Task: estimate the hybrid DFT (HSE06) result for Cu3HfO4 (C2/m).
Answer: calculated E_g^dir 2.30 eV

Q: What does r²SCAN+rVV10 give for a (001) slab of Ir2SiS3 (Pc)?
A: The surface energy σ is 1.56 J m-2.